Simulation summary

rVV10 run on SnPt₃S₄Se₄ (Cm), neutral Pt vacancy (V(Pt)) (next to 3 S and 3 Se), relative to the pure elements, supercell of 36 atoms (remark: doubtful: the cell, or its vacuum, may be too small for this result) finished: defect formation energy = 2.73 eV
DFT (r2SCAN) run on IrCuAl₂ (Cmme), neutral Al vacancy (V(Al)) (14-fold site), relative to the pure elements, supercell of 32 atoms finished: defect formation energy = 2.88 eV
MACE-MPA-0 (machine-learned potential) run on CaCu₂GaGe (Imm2), neutral Ge vacancy (V(Ge)), relative to the pure elements, supercell of 25 atoms finished: defect formation energy = 1.28 eV
DFT (LDA) run on La₆As₂SeS₃ (C2/m), neutral S-on-As antisite defect (S(As)), relative to the pure elements, supercell of 36 atoms (remark: doubtful: it includes the strain energy of another functional's geometry) finished: defect formation energy = -1.14 eV
DFT (r2SCAN) run on Pd₂AuSe₃ (P-3m1), neutral Au vacancy (V(Au)), relative to the pure elements, supercell of 36 atoms finished: defect formation energy = 0.37 eV
r2SCAN+SOC run on Ba₂AgCu (R3m), neutral Ba vacancy (V(Ba)) (site 1 of 2), relative to the pure elements, supercell of 28 atoms (remark: doubtful: it includes the strain energy of another functional's geometry) finished: defect formation energy = 1.88 eV
DFT (PBEsol) run on Ru₂Rh₃CoAl₆ (I4/mmm), neutral Rh vacancy (V(Rh)) (8-fold site), relative to the pure elements, supercell of 24 atoms finished: defect formation energy = 2.73 eV
rev-vdW-DF2 run on Ca₃Mg₄La (P4/mmm), neutral Mg vacancy (V(Mg)) (next to 4 Ca and 4 La), relative to the pure elements, supercell of 32 atoms (remark: doubtful: it includes the strain energy of another functional's geometry) finished: defect formation energy = 1.19 eV
hybrid DFT (HSE06) run on ZrTa₂Nb₃ (P4/mmm), neutral interstitial N (Nᵢ), relative to the pure elements, supercell of 24 atoms (remark: doubtful: it includes the strain energy of another functional's geometry) finished: defect formation energy = -3.77 eV
DFT (r2SCAN) run on La₃Rh₂In₃ (P-1), neutral La vacancy (V(La)) (14-fold site), relative to the pure elements, supercell of 32 atoms finished: defect formation energy = 2.63 eV
DFT (r2SCAN) run on Ba₃LaSn₂O₉ (P-3m1), neutral O vacancy (V(O)) (6-fold site), relative to the pure elements, supercell of 30 atoms finished: defect formation energy = -0.24 eV
PET-OMat-S+D3(BJ) (machine-learned potential) run on K₂CdSn (Cmcm), neutral Sn vacancy (V(Sn)), relative to the pure elements, supercell of 32 atoms finished: defect formation energy = 1.43 eV